Simulation summary

DFT (PBEsol) run on ZnSc2O4 [Fd-3m] finished: computed maximum gap around the Fermi energy = 3.012 eV, computed highest occupied to lowest unoccupied eigenvalue gap = 3.012 eV
r2SCAN meta-GGA run on In5Al2PAs6 [Imm2], neutral H interstitial, 28-atom cell (remark: doubtful: the moment doesn't fit the electron count, so bands are partly filled on this k-mesh) finished: computed maximum gap around the Fermi energy = 0.622 eV, computed highest occupied to lowest unoccupied eigenvalue gap = 0.000 eV